First-principles data

Ca<sub>2</sub>ZrO<sub>4</sub> [Pbam, orthorhombic], P-for-O substitution (5-fold site), 1-in-16 replacement by HSE06 hybrid DFT -> lattice constant a 5.725 Å, lattice constant b 10.20 Å, lattice constant c 3.335 Å, mean distance from the doped site to its nearest neighbour 2.609 Å, change in volume per atom 5.242 %